4H-SiC(11-20) surface covered with nitrided SiO2, added C atom (bonded to 4 C at 1.65 to 1.67 Å; 6.8 Å into the 4H-SiC from the interface) at C on Si's site (charge 0; 6.8 Å into the 4H-SiC from the interface) in a stack by DFT-HSE06 (remark: one small model of the interface) => q_IAO(C) in the ground state 0.10 e